Simulation summary

Crystal & System & Theory & Remark & E$_b$ = E$_{slab}$ + E$_{atom}$ − E$_{slab}$+atom [eV] \\
\hline
single copper adatom on the silicon (100)-(2×1) surface with one fluorine atom bonded to every dimer atom & including any reaction with the surface & PBEsol & the same calculation in r2SCAN+rVV10 missed its lab check; an atom lies within the surface; it reacts with the surface, and a lower structure may well be missing & 2.69 \\
single Ir adatom on uncoated TiN(100) & unreacted with the surface & PBEsol & the same calculation in r2SCAN+rVV10 missed its lab check & 5.30 \\